Simulation summary

Sn4S5Se3 in P1, antimony replacing selenium (SbSe) (site 1 of 3), site fraction 1/6
functional: PBE+D3(BJ)
energy of substitution: 1.46 eV

Cu3Sn in P6_3/mmc, zinc replacing tin (ZnSn), site fraction 1/6
functional: PW91
remark: doubtful: it includes the strain energy of another functional's geometry
energy of substitution: -0.07 eV